monoclinic LaNb3O9 in C2 was studied in r2SCAN, where its highest longitudinal piezoelectric constant e equals 9.14 C/m2, its hydrostatic charge coefficient d_h (absolute value) equals 28.0 pC/N, its maximum longitudinal piezoelectric voltage coefficient equals 58.8 mV m/N, its largest squared electromechanical coupling coefficient for thickness vibration equals 38.5 %, its highest electromechanical coupling k² in the thickness-shear mode equals 63.1 % and its maximum effective transverse piezoelectric stress constant of a clamped thin film equals 9.15 C/m2.

Within r2SCAN, tetragonal LaPtAuGa2 in P4/nmm is found to have an unscreened plasma energy ħω_pl of 4.6 eV, a ⟨v_F²⟩^(1/2) of 0.56 ×10⁶ m/s, a sum of the spin-up and spin-down DOS at the Fermi energy of 0.51 per eV per atom, an electron-phonon coupling strength of 0.70, a λ_tr of 0.73 and a λ_tr-weighted median phonon energy of 7.4 meV.

tetragonal LaBiCu2O2S2 in P4mm was studied in r2SCAN, where its elastic constant C11 equals 172 GPa, its elastic constant C12 equals 56.5 GPa, its elastic constant C13 equals 61.1 GPa, its elastic constant C33 equals 111 GPa, its elastic constant C44 equals 26.4 GPa and its elastic constant C66 equals 44.7 GPa.

Within r2SCAN, monoclinic KLa2TaO6 in C2/m (at 300 K) is found to have an a-axis lattice thermal conductivity of 3.9 W/m-K, a phonon thermal conductivity along b of 4.5 W/m-K and a lattice thermal conductivity along the c axis of 3.1 W/m-K.

Within r2SCAN, triclinic Ca2TiSnSi2O10 in P-1 (at 300 K) is found to have a 100 × F_cubic/F_harmonic at classical thermal displacements of 14, a Γ_4ph as a percentage of Γ_total for heat-carrying phonons of 18 and an off-diagonal contribution to lattice thermal conductivity in percent of 20.

monoclinic GaAlS3 in Cc was studied in r2SCAN (remark: signs depend on the cell's orientation), where its electronic contribution to the electro-optic coefficient r33 equals -0.67 pm/V, its electronic contribution to the electro-optic coefficient r13 equals 0.87 pm/V, its electronic contribution to the electro-optic coefficient r42 equals 0.74 pm/V, its electronic contribution to the electro-optic coefficient r23 equals 0.76 pm/V, its electronic contribution to the electro-optic coefficient r51 equals 0.87 pm/V and its electronic contribution to the electro-optic coefficient r11 equals 0.93 pm/V.

Mobile electrons in NaInSi2O6 clinopyroxene was studied in HSE06+SOC, where its S (900 K, doping 1e+18 cm⁻³) equals -529 μV/K, its S (900 K, doping 1e+19 cm⁻³) equals -333 μV/K and its S (900 K, doping 1e+20 cm⁻³) equals -152 μV/K.

Within r2SCAN, monoclinic Ba2SrMoO6 in C2/m is found to have an E_form of -2.9 eV/atom.